AlAsInSb (#160), Ge_Al center, 1 of 7 replaced by GGA-PBE (remark: doubtful: it includes the strain energy of another functional's geometry) => substitutional energy 1.14 eV
CSi3 (#156), (11-20) face, d_slab = 6.7 Å by GGA-PBEsol => IP 4.73 eV
ReSiTi (#189), neutral Va_Ti center, simulation box of 27 atoms by r²SCAN+D3(BJ)-ATM => density of states within about 0.4 eV of the Fermi energy 0.464 states/eV per atom
MoGeSi (P21/m), (010) surface, 5.1 Å film by GGA-PBEsol => density of states within about 0.2 eV of the Fermi energy 0.591 states/eV per atom
Mo2W (#139), (110) face, d_slab = 8.9 Å by GGA-PBEsol => average nearest-neighbor distance 2.646 Å, slab thickness between the outermost nuclei 6.519 Å, shortest interatomic distance 2.637 Å
Ca2AgGe (Amm2) by GGA-PBEsol => mean atomic volume 24.8 Å^3/atom
Cd2GeO6Sn (#146), neutral Va_Ge center, simulation box of 40 atoms by r²SCAN => total spin magnetic moment of the cell 4 Bohr magnetons, largest single-site spin moment (m_max) 0.505 Bohr magnetons
S3SeTiZr (#38) by GGA-PBE (remark: doubtful: it includes the strain energy of another functional's geometry) => heat of formation -1.23 eV atom⁻¹